DFT results

crystal & space group & system & method & remark & result \\
\hline
Ru$_{3}$Co & P$\bar{6}$m2 & biaxial ε$_{∥}$ = +1%, (0001) plane & DFT-PBEsol & doubtful & magnetization M 0.00 μB per atom \\
InGaAl₄P₆ & #21 & uniaxial strain ε = -0.75% along [010] & GFN1-xTB (tight binding) & - & strain-induced change in total energy 0.239 meV/atom; uniaxial stress (+ tensile, − compressive) -0.451 GPa \\